First-principles data

According to transition-state theory on r²SCAN+rVV10 (no better than guessing on published processes), the initial uptake of MoCl5 after the inhibitor 1,3-diisopropylimidazol-2-ylidene (100 Pa; a layer with a one-molecule gap in each cell wherever it stays) on bare W(110) versus amorphous Si3N4 with 4.3 NH2 and 4.3 NH per nm² (precursor at 10 Pa) (remark: this method missed its lab check on sticking probabilities; first steps on ideal surfaces, not a film's selectivity; one patch of a glass that a learned potential made; the slab has a lower form; this approach missed its lab check on selectivity; uptake on Si3N4 may be too high; uptake on W(110) is rough) has a base-10 logarithm of the uptake rate on W(110) relative to Si3N4 at 250 °C of 0.0, a base-10 logarithm of the uptake rate on W(110) relative to Si3N4 at 400 °C of 0.1 and a base-10 logarithm of the uptake rate on W(110) relative to Si3N4 at 550 °C of 0.5.